Calculated properties

Crystal & Symmetry & System & Theory & Remark & Result \\
\hline
hydroxylated monoclinic HfO$_{2}$(001) surface (7.6 bridging OH/nm²) & - & surface Hf atom (bonded to 6 O, and to O of the adsorbate; 1.1 Å below the adsorbate-free surface's top heavy atom; one of 2 alike) beside intact adsorbed CO2, coverage 0.95 per nm² & r2SCAN ΔSCF on r2SCAN+rVV10 geometries & its lab check passed, but had no case like this; a bond of the surface opens; less sure for a transition metal in a compound & ΔE$_{B}$(Hf 4f7/2) relative to the substrate line 0.21 eV; initial-state term of ΔE$_{B}$(Hf 4f7/2) relative to the substrate line -0.01 eV; Hf 4f7/2 final-state shift vs. the substrate line 0.22 eV \\
cubic indium oxide & - & substitutional Cl on the O site (ClO), charge +1, C1 symmetry, atom: the defect's Cl, with 4 In and 4 O as neighbours & r2SCAN & - & largest eigenvalue of the on-site force-constant matrix (all other atoms held fixed) 18.3 eV/Å²; on-site force constant along the intermediate principal axis (all other atoms fixed) 7.00 eV/Å²; minimum principal value of the onsite force-constant tensor Φ$_{ii}$ (all other atoms clamped) 6.06 eV/Å² \\
dimolybdenum carbide & Pbcn & vacancy-mediated Sc diffusion, on Mo's site, paired with a vacancy of Mo, axes a < c < b & r2SCAN & - & Q$_{Bader}$(Sc), lowest-energy state 1.58 e; local magnetic moment on Sc in the most stable configuration 0 μ_B; defect relaxation volume in the ground state -1.6 Å3; minimum Sc-C distance in the ground state 2.19 Å \\
Ga-Zn-O in the amorphous phase (Ga:Zn at. ratio 2:1) & - & Ga atom (with a share of the trapped electrons; neighbours O at 1.88 and 1.89 Å; nearest metal Ga at 2.59 Å; 4.17 Å from the defect) at interstitial H (charge -1; as a hydroxyl; nearest metals Ga at 2.2 Å, Ga at 2.2 Å, Zn at 2.4 Å, Ga at 2.9 Å and Ga at 3.1 Å) & r2SCAN ΔSCF & not checked against measurements; a learned potential made the glass; metals trap two of the electrons; without the cell's charged background, about 0.2 eV higher per unit of positive charge & Ga 2p XPS binding energy shift vs. the mean over Ga atoms in the defect-free film -0.27 eV \\
amorphous In-Zn oxide (In:Zn = 2:1) & - & O atom (neighbours In at 2.00 Å (which has 4 O), In at 2.08 Å (5 O), In at 2.11 Å (5 O)), defect-free, quenched sample 7, 1 eV broadening, energy scale calibrated to ZnO's measured peak & LAK with a full core hole on r2SCAN geometries & not checked against measurements; a learned potential made the glass & oxygen K-shell absorption cross-section σ at the spectrum's only peak 1.06 Mb \\
clean (0001)-oriented α-Al$_{2}$O$_{3}$ surface & - & F atom (in F3S; bonded to S; F-S 1.56 Å; one of 2 alike) of reacted SF4 (split into F3S (on O) and F (on Al)), coverage 0.73 per nm² & HSE06 ΔSCF on r2SCAN+rVV10 geometries & its lab check passed, but had no case like this; other products may be lower; less sure, as electrons probably drifted into a level that the hole pulls down & F 1s core ionization energy (relative to the vacuum level of the surface with no adsorbate, calibrated using one experimental peak) 693.13 eV \\
magnesium oxide & Fm-3m & substitutional N on the O site (NO), net spin 0 μB at charge +3 and 1 μB at charge +2 & DD-r2SCAN & it has rearranged away from the named sites; a lower electronic state was found; one charge is never the lowest (negative U); one vibration describes it poorly; such values missed their lab check & Huang–Rhys factor S for relaxation in charge state +3 from the geometry of charge state +2 32; ħω_eff, charge state q = +3, along the +3/+2 configuration coordinate 76 meV; Huang–Rhys factor S for relaxation in charge state +2 from the geometry of charge state +3 110; ħω_eff, charge state q = +2, along the +3/+2 configuration coordinate 43 meV \\
reaction HCOOH* → HCO* + OH* on Ru(0001) precovered with 1.3 dmbd per nm² & - & 1.59 nm² cell, dmbd: 2,3-dimethylbutadiene & r2SCAN+rVV10//rev-vdW-DF2 & the same calculation in rev-vdW-DF2 missed its lab check on clean surfaces' barriers; an adsorbed state may be short-lived & reverse barrier height, E$_{b}$,rev, from products at infinite separation on the surface 0.63 eV \\
gaseous SnCl4(PH3) & - & name: tetrachloro(phosphine)tin & binary-encounter-Bethe (BEB) theory on G0W0 levels//ωB97X-D3(BJ) & not checked against measurements & E(σ$_{max}$) for electron-impact ionization 65 eV \\
β-Ga2O3 & C2/m & In on Ga's site next to interstitial O, in its lowest form at each charge & DD-r2SCAN & the pair may not be bound; not checked against measurements & (+1/0) level relative to the valence band maximum 2.10 eV; pressure coefficient of ε(+1/0) − E$_{V}$ -6 meV/GPa; shift per unit pressure of the (+1/0) trap depth measured from the conduction band edge, E$_{C}$ − E$_{T}$ 51 meV/GPa \\
α-cristobalite SiO$_{2}$(101) surface with 4.9 single silanol groups per nm² & - & band of the Si-O stretch of O bonded to Si and W (mixed with the W-O stretch of O bonded to Si and W; one mode per cell) at the reacting site after the step O-SiMe3* + WF6 → O-WF5* + SiMe3F (earlier: SiMe3(NMe2) binds at O-H and loses NMe2 as HNMe2), 1.6 nm² cell & r2SCAN+rVV10 & the product may have lower forms & mean bond distance of the stretching bonds 1.660 Å; axial component of the bond's Cartesian interatomic force constant 16.5 eV/Å²; proportion of the band due to the named motion 48 % \\
a-HfO$_{2}$/a-InGa$_{3}$Zn$_{2}$O$_{8}$ stack & - & O atom (bonded to 2 Ga at 1.86 to 1.93 Å and 1 Hf at 2.09 Å; 2.9 Å from the defect's centre; 0.7 Å into the amorphous InGa3Zn2O8 from the interface) at a Ga vacancy with added 2 H (charge -1; 2.9 Å into the amorphous InGa3Zn2O8 from the interface) in a stack & PBEsol ΔSCF on HSE06 geometries & atoms' shifts narrowly missed their lab check; one small model of the interface; includes a wider rearrangement of the stack & XPS binding-energy shift of O 1s from the same atom's defect-free value 0.65 eV; O 1s core-level shift in the initial-state approximation, with respect to the same atom in the absence of the defect 0.45 eV; O 1s ΔBE, final-state part (with defect minus without, same atom) 0.20 eV \\